Within optB88-vdW, VO in P4/nmm is found to have a density of states within about 0.2 eV of the Fermi level of 0.731 states/eV per atom and a mean Fermi velocity of 3.589 10⁵ m/s. Within LDA, GaNiSc$_2$ in P4/mmm is found to have a density of states within about 0.2 eV of the Fermi level of 0.643 states/eV per atom and a mean Fermi velocity of 3.510 10⁵ m/s. Mg2PtCu in P4/mmm was studied in WC (remark: doubtful), where its density of states within about 0.2 eV of the Fermi level equals 0.312 states/eV per atom and its mean Fermi velocity equals 8.700 10⁵ m/s. α-AuTi was studied in GGA-PBEsol, where its density of states within about 0.2 eV of the Fermi level equals 0.517 states/eV per atom, its mean Fermi velocity equals 4.131 10⁵ m/s, its shear modulus (Hill average) equals 71.74 GPa, its Young's modulus (Hill average) equals 187.6 GPa, its Poisson's ratio (Hill average) equals 0.307 and its longitudinal speed of sound in a polycrystal equals 4.559 km/s. Within r²SCAN, Ru3Al2Sn in P-3m1 (on the lattice of Fe3Al2Sn) is found to have a density of states within about 0.2 eV of the Fermi level of 0.559 states/eV per atom. Within LDA, Pd$_2$Ta$_3$ in I4/mmm (under biaxial strain of +2% in the (001) plane) is found to have a density of states within about 0.2 eV of the Fermi level of 0.722 states/eV per atom and a mean in-plane stress, positive in tension of 6.138 GPa. HfSnSe2Te2 in C2/m was studied in LDA, where its density of states within about 0.2 eV of the Fermi level equals 0.416 states/eV per atom. Within GGA-PBEsol, Sc4C2SbAs in P-6m2 is found to have a density of states within about 0.2 eV of the Fermi level of 0.285 states/eV per atom, a shear modulus (Hill average) of 59.97 GPa, a Young's modulus (Hill average) of 152.5 GPa, an elastic constant C11 of 183.3 GPa, an elastic constant C12 of 78.94 GPa and an elastic constant C13 of 68.40 GPa.